- InSe3Y (P21/m): SOGGA m_e* 0.22 m_0
- ordered Mg0.5Zn0.5SiAs2 (Pc): r²SCAN m_e* 0.31 m_0
- ordered In0.2Al0.8Sb0.8As0.2 (Cm): r2SCAN-L m_e* 0.26 m_0
- Ga2Al3P2Sb3 (R3m): r²SCAN m_e* 0.22 m_0
- ordered Sr0.25Ca0.75S (P4/mmm): GGA-PBEsol (remark: doubtful) m_e* 0.40 m_0
- O9Sc4Sr3 (R-3m): TM m_e* 0.61 m_0
- Au2BaSe4Sn (I222): PBEsol+D3 m_e* 0.35 m_0
- Au2Ga2S3Se (C2): r2SCAN+rVV10 m_e* 0.20 m_0